Simulation summary

The reaction Ta(NMe2)5 → C10H29N5Ta* + H* (by C-H scission; Ta(NMe2)5 = pentakis(dimethylamido)tantalum) at a full inhibitor layer of (dimethylamino)trimethylsilane (bound by SiMe3(NMe2) → SiC5H14N* + ½ H2; 1.9 per nm²), less one molecule per cell, on bare Ru(0001) (1.57 nm² cell) was studied in r2SCAN+rVV10, where its atoms-in-molecules (AIM) charge of the reacting Ru atom at the transition state equals -0.02 e, its atoms-in-molecules (AIM) charge of the reacting C atom at the transition state equals 0.51 e and its atoms-in-molecules (AIM) charge of the reacting H atom at the transition state equals -0.20 e.